Computed values

hexafluoroacetylacetone (enol) adsorbed on bare monoclinic HfO2(001), molecular adsorbate, areal density 0.95 nm⁻²
functional: r²SCAN+rVV10
remark: the surface is metastable, as it has a lower form; at best metastable, as a reacted form is lower in r2SCAN+rVV10; a bond of the surface opens
shortest bond from adsorbate F to surface Hf: 2.37 Å
shortest bond from adsorbate O to surface Hf: 2.16 Å
shortest bond from adsorbate C to surface O: 1.35 Å
shortest hydrogen bond (O-H···O, from the adsorbate's H to the acceptor): 1.54 Å
largest change in C-O bond length on adsorption: 0.165 Å
largest change in C-C bond length on adsorption: 0.133 Å

polar o-HfO₂ co-doped on the cation sublattice with Ba (6.25%) and W (6.25%), stress-free, Hf₂₈Ba₂W₂O₆₄ SQS supercell, one configuration
functional: DFT (LDA)
remark: not checked against measurements
mean optical permittivity: 5.34

otherwise adsorbate-free Ge(001)-(2×1), reaction SnH2* → Sn* + H2(g) (elimination from an adsorbed fragment; the group's H leaves with one of its own H atoms) bridging the two atoms of one dimer (Ge and Ge), 2.56 nm² supercell
functional: r²SCAN+rVV10
remark: the surface rearranged as it relaxed
zero-point correction to the activation barrier (from the start of the path): -0.04 eV
zero-point correction to the reaction energy (to the separated products): -0.08 eV

a-SiO₂ terminated by OH at an areal density of 4.1 nm⁻², band of the antisymmetric C-H stretch of CH3 bonded to N (mixed with the antisymmetric C-H stretch of CH3 bonded to C; the higher in wavenumber of 2 such; 2 modes per cell) at the reacting site before the step (O)2Hf(NEtMe)2* + H2O → (O)2Hf(NEtMe)(OH)* + HNEtMe (earlier: Hf(NEtMe)4 binds at O-H and loses NEtMe as HNEtMe, then the grafted group loses NEtMe as HNEtMe to another O-H), 1.5 nm² surface cell
functional: DFT-PBEsol
remark: such values missed their lab check in r2SCAN+rVV10; one small patch, and a learned potential made the glass
harmonic wavenumber (intensity-weighted mean): 3026 cm-1